* orthorhombic Nb3WO8 (Cmmm), +1.5% (100) biaxial strain: r2SCAN meta-GGA lattice constant a 6.952 Å, lattice constant b 7.131 Å, lattice constant c 5.777 Å, density 6.848 g/cm³, mean distance to the nearest neighbour 2.011 Å, shortest distance from O to its first shell of neighbours 1.918 Å
* SnO, nanosheet, uniaxial ΔL/L0 = +4% along the in-plane direction orthogonal to a shortest lattice vector: rSCAN (remark: doubtful: it relaxed to a cell whose proportions differ from the given one's by over 8%) calculated smallest direct gap 3.026 eV
* tetragonal LaSi2NbO8 (I-4m2), (100) in-plane biaxial strain of +2.4%, no out-of-plane cell relaxation: HSE06@PBE calculated band gap 4.03 eV
* Cd3S2Se (P3m1): HSEsol calculated smallest direct gap 1.717 eV